Computed values

HSE06 run on orthorhombic NaSi3Ge3 (space group #36) (remark: doubtful: the cell and its end members may not have kept one structure) finished: energy of mixing from NaSi6 and NaGe6 in the Cmcm structure = 21.10 meV/atom